Crystal, Space group, System, Functional, Remark, Result
hafnium substituted for molybdenum in a stack of amorphous Al2O3 sandwiched between Mo(110) electrodes with 6.2 extra oxygen atoms per square nanometer, -, "electrode termination layer at interface 1, bonded to 6 Mo and 3 O atoms, sheet density 8.9×10¹³/cm²", DFT (PBEsol), one site in one model, Bader charge of the Hf atom 1.69 e
H interstitial near the amorphous ZrO2/amorphous Al2O3 interface, -, "4.2 Å deep in the amorphous ZrO2 measured from interface #2, number of bonds: 1 to O for charge +1 e, 2 to Zr for charge -2 e", DFT (r2SCAN), one site in one model; shallow levels aren't counted, stable charge with the Fermi level at the VBM of amorphous ZrO2 1 e; stable charge with the Fermi level at the CBM of amorphous ZrO2 -1 e
elementary step Mo(NH2)(PF3)* → Mo(PF3)* + NH2* on the Mo/N termination of β-Mo2N(001), -, -, harmonic transition-state theory on optB88-vdW//rev-vdW-DF2, "the same calculation in rev-vdW-DF2 missed its lab check on barriers; only an estimate, as no saddle converged", log10 of the forward rate constant in s⁻¹ (200 °C) 7.2; log10 of the forward rate constant in s⁻¹ (300 °C) 8.3; log10 of the forward rate constant in s⁻¹ (400 °C) 9.0
outward diffusion of P at the Si/Ti-terminated Ti5Si3(0001) surface, -, "2.1 P atoms/nm², from its most stable site 2.15 to 4.3 Å deep to that up to 2.15 Å deep", r2SCAN+rVV10 on rescaled rev-vdW-DF2 geometries, not checked against measurements; the slab may have a lower magnetic state, overall barrier (without zero-point energy) 3.62 eV
"hydroxylated In2O3 (bixbyite) (111), 3.4 bridging OH/nm^2", -, "reaction O-GaEt2* + H2O → O-GaEt(OH)* + C2H6 (co-reactant's ligand exchange; following O-H* + GaEt3 → O-GaEt2* + C2H6; the grafted Ga is bonded to one O and one OH of the surface), A = 1.78 nm² per surface cell", r2SCAN+rVV10, this method missed its lab check on barriers; a higher saddle may lie on the way; the barrier may be largely the molecule's release from another site, activation barrier (from the adsorbed state) 1.30 eV; transition-state energy (relative to the separated reactants) 0.14 eV; reverse barrier (from the adsorbed products) 1.34 eV
SiH4* → SiH3* + H* over Si-terminated Mo3Si(110) in the presence of 3.0 CO per nm², -, in-plane cell area 1.35 nm², r2SCAN+rVV10//rev-vdW-DF2, the same calculation in rev-vdW-DF2 missed its lab check on clean surfaces' barriers, "activation barrier from the adsorbed reactant 0.22 eV; reverse activation barrier from the separately adsorbed products 0.16 eV; energy of the transition state relative to the gas-phase reactant -1.29 eV; energy of the transition state less that on the clean surface, both relative to the gas -0.01 eV"
non-crystalline SiO2 with free OH at an areal density of 1.4 nm⁻², -, "etch step (*O)3Si(OH) + HCl(g) → (*O)3SiCl + H2O(g) (HCl replacing OH), Si center with Si-O distances of 1.62, 1.64, 1.64 and 1.66 Å before reaction, 1.62 Å bond cleaved, 1.45 nm² simulation cell", RPBE//r2SCAN+rVV10, "r2SCAN+rVV10 missed its lab check on barriers; one patch of a glass that a learned potential made; one site of one small amorphous model; other bonds change too; the surface is metastable, as it has a lower form", "activation barrier (from the adsorbed state) 1.06 eV; overall barrier (largest rise from any state to a later one, desorption included) 1.20 eV"
the reaction RhO(CH2CHCHCH2)* → RhO* + CH2CHCHCH2* on Rh(100), -, -, rev-vdW-DF2, this method puts whole depositions too far uphill, reaction energy (each species adsorbed separately) -0.02 eV
H interstitial in amorphous InGaZnO4 (cooling rate 270 K/ps), -, model 1 (168 atoms/cell), r2SCAN + transition-state theory, "a learned potential made the glass; the activation energy is too high, to judge by measurements", "log10 of the diffusivity's Arrhenius prefactor in cm²/s (charge +1, 100 to 400 °C) -1.0"
"the aqueous cleavage of the Si-C bond of Si(OH)3-CH2F (a cluster model of a low-k film, as made or after a plasma) by acid hydrolysis with H3O⁺", -, "3 further explicit waters, etchant at 1 mol/L, associative path", LC-ωPBE-D3(BJ)/SMD//B3LYP-D4, "this method missed its lab check; probably too high, as the hydronium must stay beside the bond", "Gibbs energy barrier at 25 °C (largest rise from the reactants or any minimum reached first) 194.1 kJ/mol; log10 of the Eyring rate per bond in s⁻¹ (25 °C, 1 mol/L of etchant) -21.2"
4H-SiC, -, "pair made of a Si-on-C antisite defect and a F interstitial, hexagonal C site, spin moment 0 μB in charge state +1 and 1 μB in charge state 0, metastable in charge state +1", HISS, one charge is never the lowest (negative U), mass-weighted displacement ΔQ between the charge states (+1/0) 5.60 amu^½ Å; largest displacement of an atom between the charge states (+1/0) 0.94 Å
orthorhombic Sb2Se3, -, "K substitutional on Sb, Wyckoff position 4c, coordinated by 6 Se at an average distance of 2.95 Å", hybrid DFT (HSE06), -, transition level above valence band (0/-2) 0.45 eV; transition level below conduction band (0/-2) 0.99 eV
"aqueous conversion of [La(C2HO4)(H2O)7]²⁺ (capped square antiprismatic, singlet, ligand bound by 2 carboxyl O, protonated at carboxyl O) to [La(C2HO4)(H2O)6]²⁺ (dodecahedral, singlet, ligand bound by 2 carboxyl O, protonated at carboxyl O)", -, "balanced by liquid water; ligand, in any protonation state: oxalate", LC-ωPBE-D3(BJ)/SMD//B3LYP-D4 with no outer waters, not checked against measurements, standard Gibbs energy change at 25 °C -6.0 kJ/mol
hydrogen interstitial (H_i) in a-In-Hf-Zn-O with In:Hf:Zn = 3:1:2, -, "charge state -1, H forms a hydroxyl on an O with one Zn (2.13 Å) and two In neighbours (2.17, 2.21 Å), nearest other O 2.45 Å from H", DFT (r2SCAN), a learned potential made the glass; this method's wavenumbers just missed their lab check, harmonic O-H stretch wavenumber 3449 cm-1; O-H bond length 0.975 Å; Bader charge of H 0.50 e
gas-phase formation of Pt(NH2NH)F5 and HF from PtF6 and N2H4 by protonolysis, -, -, PBE0-D3(BJ)//ωB97X-D3(BJ), "the same calculation in ωB97M-V missed its lab check on transition metals' reaction enthalpies; a species has a lower, rearranged form; strong spin-orbit coupling is left out", reaction enthalpy at 298 K -325.1 kJ/mol
"hydroxylated m-HfO2(-111) surface (OH coverage: 2.3 nm⁻² terminal, 2.3 nm⁻² bridging)", -, "band of the bend of OH bonded to Al and Hf (the higher in wavenumber of 2 such; one mode per cell) at the reacting site after the step O-H* + AlMe3 → O-AlMe2* + CH4, in-plane cell area of 1.3 nm²", r2SCAN+rVV10, not checked against measurements; the product may have lower forms, "infrared intensity (per cell, field normal to the surface) 81 km/mol"
β-Ga2O3, "C2/m, monoclinic", "pair made of a Li substitutional on Ga and a vacant O site, Ga site with 6 O neighbours at a mean 2.00 Å and O site with 3 Ga neighbours at a mean 1.87 Å, magnetic moment 1 μ_B at q = -1 and 0 μ_B at q = -2, metastable configuration at q = -1", DD-r2SCAN, one charge is never the lowest (negative U); such values missed their lab check, "relaxation energy (charge -1, from the geometry of charge -2) 1.38 eV; Huang Rhys factor (charge -1, from the geometry of charge -2) 45; effective phonon energy (charge -1, along the -1/-2 configuration coordinate) 27 meV; relaxation energy (charge -2, from the geometry of charge -1) 1.54 eV; Huang Rhys factor (charge -2, from the geometry of charge -1) 41; effective phonon energy (charge -2, along the -1/-2 configuration coordinate) 33 meV"
"Ru(0001) + 1/4 ML O (hcp hollows, 2×2)", -, "band of the symmetric Ru-C stretch of CH3 bonded to three Ru (one mode per cell) at the reacting site after the step AlMe3 → AlMe2* + Me*, in-plane cell area of 1.0 nm²", DFT (PBEsol), not checked against measurements; the product may have lower forms, "infrared intensity (per cell, field normal to the surface) 0.2 km/mol"
amorphous InGaZnO_x (In/Ga/Zn molar ratio 2/1/2), -, "O atom (bonded to 1 In and 2 Ga at 1.89 to 2.17 Å), defect-free, melt-quenched sample 6", LAK on r2SCAN geometries, such values missed their lab check; a learned potential made the glass, quadrupole coupling C_Q of ¹⁷O 3.34 MHz
H-terminated Ge(111) (one H per surface Ge atom), -, "etch step (*Ge)GeF3 + H2O(g) → *GeH + GeF3(OH)(g) (H2O breaking the last Ge-Ge back bond), simulation cell of 1.25 nm²", HSE06-D3(BJ)//r2SCAN+rVV10, "its k-points omit Γ, so the gap may be too wide", "lowest unoccupied level of the slab (after the step, with any gaseous product gone, relative to vacuum) -3.05 eV"
tetragonal TiAl3, "I4/mmm, tetragonal", "Rh substitutional on Al, most stable of the symmetry-inequivalent sites, chemical-potential limits from the pure elements or the onset of spontaneous vacancies, other compounds neglected", optB86b-vdW on r2SCAN geometries, not checked against measurements, "solution energy (Ti-rich, Rh from bulk Rh) -0.74 eV; solution energy (Al-rich, Rh from bulk Rh) -0.20 eV"
Al(CH3)3Cl + RuCl(CO)3 → Ru(CH3)Cl(CO)3 + Al(CH3)2Cl reaction with all species adsorbed on Al/Ru-terminated RuAl(110), -, -, rev-vdW-DF2, this method puts whole depositions too far uphill, reaction energy (each species adsorbed separately) -1.09 eV
reaction Ni(EtCp)* → Ni(cyclo[C(CHCH3)CHCHCHCH])* + H* on Al-terminated Ni2Al3(10-11), -, -, r2SCAN+rVV10//rev-vdW-DF2, this method puts whole depositions too far uphill, reaction energy (each species adsorbed separately) -0.16 eV
reaction Ir(Cp)* + O* → Ir(cyclo[CCHCHCHCH])* + OH* on Ir(100), -, -, rev-vdW-DF2, -, C-H distance in the transition state (breaking bond) 1.38 Å; H-O distance in the transition state (forming bond) 1.29 Å; magnitude of the transition state's imaginary frequency (rigid slab) 1558 cm-1; net Bader charge on the adsorbate in the transition state -0.50 e; zero-point correction to the forward barrier -0.17 eV
a single Y adatom on Al(100), -, -, r2SCAN+rVV10, this method missed its lab check on metal adatoms, adsorption energy from the free atom (negative if bound) -3.943 eV
c-BN, -, "pair made of a vacant B site and a H interstitial, charge 0, spin 1, about C3v symmetry, nucleus: B with 4 N at 1.53 to 1.58 Å, 1.53 Å from the atom with the most spin, mean of 6 alike", hybrid DFT (HSE06), -, quadrupole coupling eQVzz/h of ¹¹B -0.31 MHz; field-gradient asymmetry η 0.81; net spin on the atom (in its Voronoi cell) -0.002 electrons; net s spin on the atom (in its PAW sphere) -0.003 electrons; net p spin on the atom (in its PAW sphere) -0.007 electrons
Mo, Im-3m, "Ru-Ru pair (Ru on Mo's site), 108-site supercell, 2.95 Å apart, on lattice sites 3.15 Å apart, sharing 4 host neighbours", DFT (r2SCAN), this method missed its lab check on indium's pairs in Cu and Ag, binding energy (positive if they attract) 0.086 eV
amorphous La2O3 on amorphous HfO2, -, O atom (bonded to 4 La at 2.25 to 3.14 Å; 6.3 Å from the defect's centre; 4.9 Å into the amorphous La2O3 from the other interface) at an O vacancy (charge +1; spin moment 1 μB; 3.5 Å into the amorphous La2O3 from the interface) in a stack, PBEsol ΔSCF on HSE06 geometries, atoms' shifts narrowly missed their lab check; one small model of the interface, initial-state part of the O 1s shift (relative to the mean line inside the amorphous La2O3 without the defect) -0.06 eV; final-state (screening) part of the O 1s shift (relative to the mean line inside the amorphous La2O3 without the defect) -0.05 eV
aqueous cleavage of the Si-O bond of Si(OH)3-OGe(OH)3 (a cluster model of SiGe's oxide) by F⁻ with NH4⁺, -, "microsolvated by 3 additional H2O, c(preassociated etchant) = 1 mol/L, associative path", LC-ωPBE-D3(BJ)/SMD//B3LYP-D4, this method missed its lab check, "Gibbs energy barrier at 25 °C (largest rise from the reactants or any minimum reached first) 48.3 kJ/mol; log10 of the Eyring rate per bond in s⁻¹ (25 °C, 1 mol/L of preassociated etchant) 4.3"
RhAl, Pm-3m, "Sb migration by the vacancy mechanism, starting from Sb on Rh's site and a vacancy of Rh, whose lowest pair has Sb moved to Al's site, rich limits set by the pure elements or spontaneous vacancies, ignoring other compounds", PBEsol on r2SCAN geometries, the same calculation in r2SCAN missed its lab check; may not be converged with the cell's size; an upper bound; diffusion in real samples may be far faster, activation energy of diffusion with equilibrium vacancies (Rh-rich) 5.00 eV; activation energy of diffusion with equilibrium vacancies (Al-rich) 3.07 eV
zinc-blende Si0.5Ge0.5, -, "Zn interstitial, an ordered alloy, charge +1, spin 1/2, about Td symmetry, nucleus: Si with 4 Ge at 2.41 to 2.47 Å and 1 Zn at 2.50 Å, 2.5 Å from the atom with the most spin, mean of 4 alike", hybrid DFT (HSE06), the isotropic part lacks core polarization, principal ²⁹Si hyperfine value (smallest in size) -53.8 MHz; principal ²⁹Si hyperfine value (middle in size) -57.1 MHz; principal ²⁹Si hyperfine value (largest in size) -57.1 MHz
amorphous InGaZnO_x (In/Ga/Zn molar ratio 5/1/6), -, "O vacancy holding one H (charge 0; as H on metal; the missing O was bonded to 2 In and 2 Zn; nearest metals In at 1.7 Å, In at 2.1 Å, Zn at 2.5 Å, Zn at 2.7 Å and Zn at 2.9 Å)", HSE06 on r2SCAN geometries, not checked against measurements; a learned potential made the glass; it may ionize in a larger cell; this form is never the stable one in HSE06, "standard deviation of the whole ESR pattern from In, Ga and H hyperfine splittings 469.9 mT; standard deviation of the whole ESR pattern from In, Ga and H hyperfine splittings (without the nucleus that adds most) 42.2 mT; participation ratio of the spin (as a share of a cell of about 160 atoms) 0.035"